Simulation summary

When a C atom (in a molecule with no bond to the surface; bonded to 3 F and C; one of 2 alike) of intact adsorbed hexafluoroacetylacetone (enol) on amorphous SiO2 with 4.1 Si-CH3 per nm² (coverage 0.69 per nm²) is calculated with HSE06 ΔSCF on r²SCAN+rVV10 geometries (remark: not checked against measurements; one small patch, and a learned potential made the glass; at best metastable, as a reacted form is lower), the core-level C 1s binding-energy shift relative to C bonded to 3 F and C in gaseous Hhfac, a mean over 2 such atoms is -1.33 eV.
When a C atom (in C5H7O2; bonded to O and 2 C; one of 2 alike) of reacted acetylacetone (enol) (split into C5H7O2 (on Si) and H (on N)) on pristine β-Si<sub>3</sub>N<sub>4</sub>(10-10) (at a coverage of 0.76/nm²) is calculated with PBEsol ΔSCF on r²SCAN+rVV10 geometries (remark: not checked against measurements; other products may be lower; less sure, as electrons probably drifted into a level that the hole pulls down), the ΔE<sub>B</sub> C 1s vs. gas-phase Hacac C bonded to O and 2 C (C–O 1.25 Å, C–C 1.43–1.50 Å) is -0.63 eV.
We ran r²SCAN ΔSCF on r²SCAN+rVV10 geometries on a C atom (bonded to H, C and 2 Co, and to Al of the surface) of intact adsorbed dicobalt hexacarbonyl tert-butylacetylene on clean α-Al<sub>2</sub>O<sub>3</sub>(0001) surface (at a coverage of 0.73/nm²) (remark: not checked against measurements; a bond of the surface opens) and found that its core-level C 1s binding-energy shift (relative to C bonded to H, C and 2 Co in gaseous CCTBA) is 0.07 eV, its initial-state part of the C 1s shift (relative to C bonded to H, C and 2 Co in gaseous CCTBA) is 0.84 eV and its final-state (screening) part of the C 1s shift (relative to C bonded to H, C and 2 Co in gaseous CCTBA) is -0.77 eV.
When a C atom (in C6H18HfN3; bonded to 3 H and N; one of 6 alike) of the adsorbed product of the step O-H* + Hf(NMe2)4 → O-Hf(NMe2)3* + HNMe2 on hydroxylated (001) face of monoclinic-phase HfO<sub>2</sub> bearing 7.6 bridging OH groups per square nanometer (at a coverage of 0.95/nm²) is calculated with r²SCAN ΔSCF on r²SCAN+rVV10 geometries (remark: not checked against measurements; the product may have lower forms), the carbon 1s core-electron binding-energy shift relative to C bonded to 3 H and N in gaseous Hf(NMe2)4, averaged over 8 such atoms is -0.46 eV, the ΔE<sub>IS</sub>(C 1s) relative to C bonded to 3 H and N in gaseous Hf(NMe2)4, averaged over 8 such atoms is 0.45 eV and the ΔE<sub>FS</sub> for C 1s relative to C bonded to 3 H and N in gaseous Hf(NMe2)4, mean of 8 such atoms is -0.91 eV.